Computed values

We ran r2SCAN on WPt3 in Pmmn and found that its net magnetic moment μ is 0.00 μ_B/atom. We ran r²SCAN+rVV10 on AlSi12C12NH in P3m1, No. 156 and found that its net magnetic moment μ is 0.00 μ_B/atom. We ran HSE06 on Mg4(CN2)N2 in Pnma, No. 62 and found that its net magnetic moment μ is 0.00 μ_B/atom. When TlPaO3 in Pm-3m is calculated with r2SCAN, the net magnetic moment μ is 0.00 μ_B/atom. When GaHf2AsSeS in P-4m2, No. 115 is calculated with r2SCAN, the net magnetic moment μ is 0.00 μ_B/atom. We ran r2SCAN on Sr2Pd2Zn in Immm, No. 71 and found that its net magnetic moment μ is 0.00 μ_B/atom. When W(N3)6 in P-3 is calculated with r²SCAN+rVV10, the net magnetic moment μ is 0.00 μ_B/atom. When Hf5Ge2N4 in R-3m, No. 166 is calculated with r2SCAN, the net magnetic moment μ is 0.00 μ_B/atom. We ran r2SCAN on TaMnIr2 in P4/mmm, No. 123 and found that its net magnetic moment μ is 0.00 μ_B/atom. We ran r2SCAN on beta-Y2Si2O7 in C2/m, No. 12 and found that its net magnetic moment μ is 0.00 μ_B/atom. We ran r2SCAN on LaIrBr in P-3m1, No. 164 and found that its net magnetic moment μ is 0.00 μ_B/atom. We ran r2SCAN on Cs2K2Ge2Ta2Si2O15 in C2 and found that its net magnetic moment μ is 0.00 μ_B/atom. When Mn2SiO4 in Pnma, No. 62 is calculated with HSE06, the net magnetic moment μ is 0.00 μ_B/atom. When KCaSF in Pnma, No. 62 is calculated with r2SCAN, the net magnetic moment μ is 0.00 μ_B/atom. We ran r2SCAN on PrPd2Ga2 in P4/nmm, No. 129 (remark: 4f moments left out) and found that its net magnetic moment μ is 0.00 μ_B/atom. We ran HSE06 on Ag2Zr(SeO3)2F2 in Cmce, No. 64 and found that its net magnetic moment μ is 0.00 μ_B/atom. When Ni7CuGeSi3 in Pm, No. 6 is calculated with r2SCAN, the net magnetic moment μ is 0.00 μ_B/atom. When CsIr2S4 in Pm is calculated with r²SCAN+rVV10, the net magnetic moment μ is 0.00 μ_B/atom. We ran r2SCAN on CoBi3 in P21/c, No. 14 and found that its net magnetic moment μ is 0.00 μ_B/atom. We ran r2SCAN on Mg9W12(OH)2S24IBr9Cl6 in P3, No. 143 and found that its net magnetic moment μ is 0.00 μ_B/atom. When Lu6Nb3C8 in P1, No. 1 is calculated with r2SCAN, the net magnetic moment μ is 0.05 μ_B/atom. When Sr3In4Ga2As6 in C2/m, No. 12 is calculated with r2SCAN, the net magnetic moment μ is 0.00 μ_B/atom. We ran r2SCAN on Ti4N3 in I4132, No. 214 and found that its net magnetic moment μ is 0.00 μ_B/atom. We ran rev-vdW-DF2 on MgSe in P63/mmc, No. 194 and found that its net magnetic moment μ is 0.00 μ_B/atom.